Sn4O7 [P21/c]
functional: HSE06
computed E_g (direct): 1.61 eV